{"formula": "tetragonal Co2Al3", "sg": "I4/mmm, no. 139", "xc": "vdW-DF-C09", "DOS within ~0.2 eV of EF [states/eV per atom]": 0.604, "degree of spin polarisation around EF [%]": -9.46, "largest on-site spin moment [Bohr magnetons]": 0.352}
{"formula": "tetragonal ordered Sr0.2Ca0.8Ag", "sg": "P4/mmm, no. 123", "xc": "r²SCAN+SOC", "DOS within ~0.2 eV of EF [states/eV per atom]": 0.680}
{"formula": "orthorhombic ScPt2Sn", "sg": "Cmcm, no. 63", "case": "in the ScPt2Ge lattice", "xc": "mBEEF", "DOS within ~0.2 eV of EF [states/eV per atom]": 0.240}
{"formula": "rhombohedral Ti2GaC", "sg": "R3m, no. 160", "case": "+2% [1-100] uniaxial strain", "xc": "GAM", "DOS within ~0.2 eV of EF [states/eV per atom]": 0.320, "average Fermi velocity [10⁵ m/s]": 4.514}
{"formula": "tetragonal ordered Y2Sn0.5Si0.5S", "sg": "I-4m2, no. 119", "xc": "PBEsol", "DOS within ~0.2 eV of EF [states/eV per atom]": 0.251}
{"formula": "Sn4SiGe3", "sg": "R3m", "case": "+1.5% uniaxial strain along [0001], other dimensions held", "xc": "PBEsol", "DOS within ~0.2 eV of EF [states/eV per atom]": 0.139, "strain energy Es [meV per atom]": 1.712, "applied uniaxial stress (σ > 0 for tension) [GPa]": 1.464}
{"formula": "tetragonal lead disulfide (PbS2)", "sg": "P4/nmm, no. 129", "case": "in the NpS2 lattice", "xc": "PBEsol", "DOS within ~0.2 eV of EF [states/eV per atom]": 0.543}
{"formula": "A15 V3Pt", "sg": "Pm-3n", "xc": "WC", "DOS within ~0.2 eV of EF [states/eV per atom]": 1.418}
{"formula": "tetragonal Fe4IrCuGe2", "sg": "P-4m2, no. 115", "xc": "HISS", "DOS within ~0.2 eV of EF [states/eV per atom]": 0.193, "degree of spin polarisation around EF [%]": 14.76, "largest on-site spin moment [Bohr magnetons]": 3.294}
{"formula": "tetragonal Nb3MoRu2", "sg": "P4/mmm, no. 123", "case": "+1.5% [001] uniaxial strain", "xc": "WC", "remark": "doubtful: the k-mesh, or the interpolation on it, may be too coarse", "DOS within ~0.2 eV of EF [states/eV per atom]": 0.814}
{"formula": "monoclinic PdNiGe2", "sg": "P21/m, no. 11", "case": "-1.2% [001] uniaxial strain", "xc": "BLYP", "DOS within ~0.2 eV of EF [states/eV per atom]": 0.333}
{"formula": "tetragonal ordered Al0.5In2.5Zr2", "sg": "P4/mmm, no. 123", "xc": "OFR2", "DOS within ~0.2 eV of EF [states/eV per atom]": 0.583}